Calculated properties

wurtzite zinc(II) oxide (P63mc), oxygen-site vacancy complexed with lithium on the zinc site, in its lowest form at each charge | HSE06 (remark: not checked against measurements) | ΔV_rel (q = +1, EF = EV) 8.1 Å^3 | relaxation volume of the defect with charge +1, electron chemical potential at the CBM 10.7 Å^3 | sensitivity of the defect formation energy to biaxial tensile strain in the (001) plane, charge state +1, electron chemical potential at the VBM -109 meV/% | strain derivative of the defect formation energy for uniaxial stress along [100] (tensile strain positive), charge state +1, EF at the VBM, minimum over defect orientations -34 meV/% | maximum strain derivative of the defect formation energy over orientations, uniaxial tension along [100], charge state +1, Fermi level at the VBM -25 meV/%
α-aluminum oxide (R-3c), ruthenium on the aluminum site, in its lowest form at each charge | HSE06 (remark: not checked against measurements) | ΔV_rel (q = +1, EF = EV) 5.9 Å^3 | relaxation volume of the defect with charge +1, electron chemical potential at the CBM 14.2 Å^3
TiSi2 (Cmcm), W on Si's site, the 4c Si site whose nearest neighbor is Si at 2.38 Å | r²SCAN | relaxation volume in a 216-site supercell 6.9 Å^3 | shortest defect–Si distance 2.56 Å | displacement of the W defect atom from its site center 0.53 Å | Bader charge of the W defect atom -0.23 e
wurtzite GaN (P63mc), Mn on Ga's site, in its lowest form at each charge | DD-r2SCAN (remark: not checked against measurements) | ΔV_rel (q = +1, EF = EV) 0.0 Å^3 | relaxation volume of the defect with charge +1, electron chemical potential at the CBM 6.0 Å^3 | sensitivity of the defect formation energy to biaxial tensile strain in the (001) plane, charge state +1, electron chemical potential at the VBM -63 meV/% | strain derivative of the defect formation energy for uniaxial stress along [100] (tensile strain positive), charge state +1, EF at the VBM, minimum over defect orientations -38 meV/% | maximum strain derivative of the defect formation energy over orientations, uniaxial tension along [100], charge state +1, Fermi level at the VBM 13 meV/%